Compound, Symmetry, Case, Method, Remark, Result
the reaction Rh(acac)3(g) + 9 NH3(g) → Rh(s) + 9 HCN(g) + 6 CO(g) + 39/2 H2(g), -, acac: acetylacetonate, rev-vdW-DF2, "this method missed its lab check, putting depositions too far uphill", electronic reaction energy 28.69 eV; reaction free energy with each gas at 1 bar (200 °C) 7.61 eV; reaction free energy with each gas at 1 bar (300 °C) 4.23 eV; reaction free energy with each gas at 1 bar (400 °C) 0.82 eV
CCC(C)O adsorbed on Mo(110), -, -, r²SCAN+rVV10//rev-vdW-DF2, the same calculation in rev-vdW-DF2 missed its lab check, "formation energy (against CH4(g), H2O(g) and H2(g)) 4.85 eV"
amorphous SiO2 with 4.1 OH/nm², -, "reaction Ru(tmm)(CO)3 → Ru(tmm)(CO)2* + CO (Ru(tmm)(CO)3 = tricarbonyl(trimethylenemethane)ruthenium) at a full inhibitor layer of methanesulfonic acid (bound by MeSO3H + OH* → CH3SO3* + H2O; 3.4 per nm²), 1.45 nm² supercell", HSE06-D3(BJ)//r²SCAN+rVV10, not checked against measurements; one patch of a glass that a learned potential made; the slab has a lower form, reaction energy (from the separated reactants to the adsorbed products) 1.42 eV; reaction energy (from the separated reactants to the separated products) 1.70 eV
amorphous Ga-Zn oxide (Ga:Zn = 2:1), -, "Ga atom (neighbours O at 1.84, 1.85, 1.88 and 1.90 Å; nearest metal Ga at 3.19 Å; 4.5 Å from the defect) at an O vacancy (charge +1; the missing O was bonded to 2 Ga and 1 Zn; nearest metals Ga at 1.5 Å, Zn at 2.3 Å, Ga at 2.4 Å, Ga at 3.0 Å and Ga at 3.1 Å)", HSE06 on r²SCAN geometries, a learned potential made the glass; this form is never the stable one in HSE06, net s spin on the atom (in its PAW sphere) 0.003 electrons; net p spin on the atom (in its PAW sphere) 0.004 electrons; net d spin on the atom (in its PAW sphere) 0.001 electrons
inner-sphere complex formation in water ([In(H2O)6]³⁺ + F⁻ ⇌ [InF(H2O)5]²⁺ + H2O), -, -, r²SCAN-D4/SMD//B3LYP-D4 with no outer waters, the same calculation in ωB97M-V/SMD missed its lab check; the method's mean absolute error on like measurements is 8.8 log units, log10 of the binding constant at 25 °C 22.3
monoclinic O2Zr, -, "Cl at the O position complexed with N at the O position, ground-state structure at each charge state q", DD-r²SCAN, "the supercell may bias an open shell's anisotropy; unreliable, as a carrier is only weakly bound; not checked against measurements", "slope of the formation energy with tensile biaxial strain in the (001) plane (charge -1, Fermi level at the valence band top) -292 meV/%; slope of the formation energy with tensile strain under uniaxial stress along [100] (charge -1, Fermi level at the valence band top) -63 meV/%"
TiN(111) with 1 ML NH on the next N sites and adsorbed NF3, -, "adsorbed as the whole molecule, 1.08 per square nanometre", r²SCAN+rVV10, "an idealized termination; at best metastable, as a reacted form is lower in r2SCAN+rVV10", deformation energy of the surface 0.00 eV; deformation energy of the adsorbate 0.00 eV; interaction energy of the deformed adsorbate and surface -0.20 eV; nonlocal dispersion term of the adsorption energy -0.15 eV; zero-point energy change on adsorption 0.01 eV; highest harmonic wavenumber of the adsorbate 1033 cm-1
H-terminated Si(110) (one H per surface Si atom), -, "etch step (*Si)(*SiH)2SiF + H2O(g) → (*SiH)2SiF(OH) + *SiH (H2O breaking the Si-Si back bond), 1.25 nm² surface cell", transition-state theory on HSE06-D3(BJ)//r²SCAN+rVV10, r2SCAN+rVV10 missed its lab check on barriers; a higher saddle may lie on the way, "log10 of the rate of crossing the barrier in s⁻¹ (from the gas at 1 Torr, per free site, 25 °C) -15.9; log10 of the rate of crossing the barrier in s⁻¹ (from the gas at 1 Torr, per free site, 250 °C) -8.0; log10 of the rate of crossing the barrier in s⁻¹ (from the gas at 1 Torr, per free site, 600 °C) -3.7; log10 of the rate constant of crossing the barrier in s⁻¹ (from the adsorbed state, 25 °C) -10.1; log10 of the rate constant of crossing the barrier in s⁻¹ (from the adsorbed state, 250 °C) -1.2"
otherwise hydrogen-terminated 4H-SiC(000-1) surface with steps one bilayer high, -, "reaction PH3(g) → PH2* + H* (dissociative adsorption; PH2 goes to the Si atom and H to the C atom) at an atom of a step's edge and a top atom bonded to it (bare Si and bare C), 2.62 nm² surface cell", transition-state theory on RPBE//r²SCAN+rVV10, r2SCAN+rVV10 missed its lab check on barriers, "log10 of the rate of crossing the barrier in s⁻¹ (from the gas at 1 Torr, per free site, 1100 °C) 1.2; log10 of the rate of crossing the barrier in s⁻¹ (from the gas at 1 Torr, per free site, 1350 °C) 1.5; log10 of the rate of crossing the barrier in s⁻¹ (from the gas at 1 Torr, per free site, 1600 °C) 1.8"
N-for-O substitution in amorphous In-Ga oxide with 3 In to every 1 Ga, -, "charge -1, as a nitride ion, with N bonded to Ga at 1.86 Å, Ga at 1.89 Å, In at 2.12 Å", DFT-r2SCAN, a learned potential made the glass, "highest harmonic wavenumber of the defect's atoms, with the host held 664 cm-1; Bader charge of that N -1.59 e"
organosilicate glass (SiCOH) with two methyl groups to three Si (modelled as Si27C18O45H54), -, "one Ar atom, at one cell's lowest site, centred 2.79 Å from the nearest atom of the undisturbed glass, closest contact Ar to H 2.89 Å, at rest", r²SCAN+rVV10, the glass is a bond-switching model, Bader charge of Ar 0.00 e; largest displacement of an atom of the glass 0.14 Å; strain energy of the glass 0.00 eV
interstitial H in amorphous InGaZnO4 of low density (5.24 g/cm³), -, "charge -1, as a hydroxyl whose O is bonded to In at 2.18 Å, In at 2.38 Å, In at 2.42 Å, with the next O 2.25 Å from H", DFT-r2SCAN, a learned potential made the glass; this method's wavenumbers just missed their lab check, harmonic O-H stretch wavenumber 3673 cm-1; O-H bond length 0.969 Å; Bader charge of H 0.57 e
"COH(ads) on Si-terminated MoSi2(112), tetragonal phase", -, -, r²SCAN+rVV10//rev-vdW-DF2, the same calculation in rev-vdW-DF2 missed its lab check, "formation energy (against CH4(g), H2O(g) and H2(g)) 2.05 eV"
gaseous [Sn(OEt)4]2, -, -, PBE0-D3(BJ), -, dipole moment 0.01 D; HOMO energy -7.56 eV; theoretical HOMO-LUMO gap 6.33 eV; zero-point energy 1481.9 kJ/mol; standard entropy at 298 K 961 J/(mol K); harmonic wavenumber of the strongest infrared band 1127 cm-1
Ta_5 on one layer of hexagonal BN (h-BN), -, unreacted adsorbed state, DFT-PBEsol, the same calculation in r2SCAN+rVV10 missed its lab check, energy of the heaped or upright form less the flat-lying form -0.94 eV
SiO2 on Si(001) (model 3), -, "regular Si-Si bond with added S (charge 0; 1.5 Å into the Si from the interface; nearest its centre are S at 0.8 Å, Si at 1.8 Å and Si at 1.8 Å) in a stack", PBEsol on HSE06 geometries, atoms' shifts narrowly missed their lab check; one small model of the interface, initial-state Si 2p binding-energy shift caused by the defect (one atom 4.0 Å from the defect's centre) 0.13 eV; initial-state O 1s binding-energy shift caused by the defect (one atom 4.4 Å from the defect's centre) 0.03 eV; initial-state O 1s binding-energy shift caused by the defect (one atom 5.2 Å from the defect's centre) -0.07 eV; initial-state Si 2p binding-energy shift caused by the defect (one atom 5.2 Å from the defect's centre) 0.08 eV
mono-Cl-terminated Ge(100)-(2×1) (one Cl bonded to each dimer atom), -, "etch step H(g) → H (on its neighbour Ge), with the surface's Ge-Ge parted (the first reaction of H• near the Ge-Ge back bond of (*Ge)2GeCl2; once the site has reacted with 1 Cl2), 1.28 nm² surface cell", r²SCAN+rVV10, includes the strain of a crowded layer; the saddle may be that of another motion, zero-point correction to the activation barrier (from the adsorbed state) 0.01 eV; zero-point correction to the transition-state energy (relative to the separated reactants) 0.04 eV
Cu, Fm-3m, interstitial F at the extrinsic stacking fault on (111), DFT-r2SCAN, -, Bader charge of F (on the lowest site in the fault) -0.80 e; distance from F to its nearest atom (on the lowest site in the fault) 2.027 Å; Bader charge of F (far from the fault) -0.76 e; distance from F to its nearest atom (far from the fault) 1.916 Å; relaxation volume (far from the fault) 16.4 Å³
zinc-blende GeSi, -, "Sn at the Ge position complexed with a vacant Si site, an ordered alloy, charge -2, atom: Ge with 3 Si at 2.40 to 2.44 Å and 1 Sn at 2.93 Å, 2.2 Å from the defect", r²SCAN ΔSCF, such values missed their lab check; one k-point can split like atoms by about 0.3 eV, core-level Ge 2p binding-energy shift (relative to the perfect crystal) -1.11 eV; initial-state part of the Ge 2p shift (relative to the perfect crystal) -0.96 eV; final-state (screening) part of the Ge 2p shift (relative to the perfect crystal) -0.15 eV
reaction Ru(EtCp)(dmpd)* + H* → Ru(dmpd)* + EtCpH* on Ru(0001) precovered with 5.0 H per nm², -, "1.59 nm² cell, EtCpH: 1-ethylcyclopentadiene, dmpd: 2,4-dimethylpentadienyl", rev-vdW-DF2, "this method missed its lab check on clean surfaces' barriers; the search may have missed a lower arrangement of the layer; the path may rise further; only an estimate, as no saddle converged", activation barrier from the separately adsorbed reactants 1.14 eV
bare alpha-Al2O3 (0001), -, "C atom (bonded to H and 2 C, and to Al of the surface) of intact adsorbed benzene, 0.73 nm⁻² coverage", r²SCAN+rVV10, -, bond length C-H 1.09 Å; bond length C-C 1.40 Å; bond length C-Al (to the surface) 2.28 Å; height above the adsorbate-free surface's top heavy atom 2.6 Å
amorphous In-Ga-Zn oxide (In:Ga:Zn = 4:2:3), -, hydroxyl's O at interstitial H (charge +1), HSE06 on r²SCAN geometries, such values missed their lab check; a learned potential made the glass; some sites aren't minima in HSE06; some sites include a lasting rearrangement of the glass, size of the quadrupole coupling C_Q of ¹⁷O (mean over 23 sites) 5.25 MHz; size of the quadrupole coupling C_Q of ¹⁷O (lowest of 23 sites) 3.23 MHz; size of the quadrupole coupling C_Q of ¹⁷O (highest of 23 sites) 6.84 MHz; scatter (1σ) of the size of the quadrupole coupling C_Q of ¹⁷O (over 23 sites) 1.08 MHz; size of the quadrupole coupling C_Q of ¹⁷O (mean over the 6 sites where it's bonded to 2 In and 1 Zn) 4.84 MHz; size of the quadrupole coupling C_Q of ¹⁷O (mean over the 3 sites where it's bonded to 3 In) 5.83 MHz
the reaction SiH3* → SiH2* + H* on Si-terminated TaSi2(10-12), -, -, harmonic transition-state theory on RPBE//rev-vdW-DF2, -, "log10 of the forward rate constant in s⁻¹ (200 °C) 11.9; log10 of the forward rate constant in s⁻¹ (300 °C) 12.0; log10 of the forward rate constant in s⁻¹ (400 °C) 12.2; log10 of the backward rate constant in s⁻¹ (300 °C, per site at unit coverages) 9.7"
the reaction Ti(C6H6)2* → Ti(cyclo[CCHCHCHCHCH])(C6H6)* + H* on Si-terminated TiSi(210) (axes b < c < a), -, -, harmonic transition-state theory on r²SCAN+rVV10//rev-vdW-DF2, the same calculation in rev-vdW-DF2 missed its lab check on barriers, "log10 of the forward rate constant in s⁻¹ (200 °C) 8.8; log10 of the forward rate constant in s⁻¹ (300 °C) 9.3; log10 of the forward rate constant in s⁻¹ (400 °C) 9.6; log10 of the backward rate constant in s⁻¹ (300 °C, per site at unit coverages) 5.1; log10 of the reaction probability per collision from the gas (300 °C) 0.0"
C54 TiSi2(001) / 7 atomic planes of N-terminated rock-salt TiN(111) / hcp Ru(0001) junction, -, "stack read upward, surface cells matched 3:7:9, imposed strain up to 2.7%, close-packed-row misorientation 18° at the first interface and 19° at the second, lattice constants increasing from a to c", DFT-r2SCAN, an idealized interface, interlayer spacing (between the lower TiSi2 and the TiN) 1.63 Å; shortest Si-N distance (between the lower TiSi2 and the TiN) 1.81 Å; shortest Si-Ti distance (between the lower TiSi2 and the TiN) 2.92 Å; shortest Ti-N distance (between the lower TiSi2 and the TiN) 1.91 Å; shortest Ti-Ti distance (between the lower TiSi2 and the TiN) 2.75 Å
wurtzite Al0.75Sc0.25N with O on 6.25% of the anion sites and compensating vacancies on 2.08% of the cation sites, -, "(0001) film at +1% biaxial strain, one quasi-random Al35Sc12N45O3 cell, single domain", r²SCAN+rVV10, not checked against measurements, "piezoelectric constant e33 2.30 C/m²; piezoelectric constant e31 -0.62 C/m²; piezoelectric constant e15 -0.20 C/m²; piezoelectric constant e31,f of a clamped film -1.82 C/m²"
PF2 on Ni-terminated delta-Ni2Si(100) (axes b < a < c), -, -, rev-vdW-DF2, this method missed its lab check, "formation energy (against HF(g), PH3(g) and H2(g)) -2.29 eV"
GaN, -, "interstitial Cu, q = +1, defect density 1×10²⁰ cm⁻³, without phonon-carrier scattering, orientational average", PBEsol (partly with r²SCAN force constants) + T-matrix and Boltzmann transport, the same calculation in r2SCAN missed its lab check on dopants that give free carriers; the defect's scattering is probably a little low, lattice thermal conductivity at 200 K 153 W/(m K); lattice thermal conductivity at 400 K 81.0 W/(m K); lattice thermal conductivity at 600 K 57.8 W/(m K)
"monoclinic (P21/c) HfO2 with La on 12.5% of the cation sites, Ge on 6.25% of the cation sites and compensating vacancies on 3.12% of the O sites", -, "stress-free, one quasi-random Hf26La4Ge2O62 cell", HSE06 on r²SCAN+rVV10 geometries, not checked against measurements; the polar phase is strongly distorted; the monoclinic phase is strongly distorted, highest filled level relative to the polar Pca21 phase's (aligned at the anions) -0.03 eV; lowest empty level relative to the polar Pca21 phase's (aligned at the anions) -0.35 eV
ferroelectric orthorhombic HfO2, -, Be at the Hf position, DD-RSH-CAM, this charge state isn't settled, "distance from the Be atom to its nearest neighbour, O (charge -2) 1.54 Å; displacement of the Be atom from the lattice site (charge -2) 1.05 Å"
"In-Ga-Zn oxide (amorphous, 2:1:1 metal atomic ratio)", -, "O atom (bonded to 3 In and 1 Zn; 2.64 Å from the defect) at interstitial H (charge -1; as H on metal; nearest metals In at 1.8 Å, Ga at 2.4 Å, In at 2.6 Å, In at 3.2 Å and Zn at 3.4 Å)", DFT-r2SCAN, such values missed their lab check; a learned potential made the glass; usually not the lowest form at this charge; includes a lasting rearrangement of the glass, quadrupole coupling C_Q of ¹⁷O -2.25 MHz; field-gradient asymmetry η 0.12
TaP, I41md, "free-standing 1.24 nm diameter [110] nanowire, 36 atoms per repeat, as Ta18P18, 300 K, current along the wire", PBEsol + non-self-consistent spin-orbit coupling on rescaled r²SCAN geometries, not checked against measurements; partly reconstructed from the ideal cut; the k-mesh may miscount a channel, ballistic conductance 4.32 G₀; ballistic conductance per cross-sectional area 0.281 ×10¹⁵ S/m²; ratio to the bulk's ballistic conductance per area 7.36; ratio to the bulk's conductivity (at the same constant relaxation time) 3.92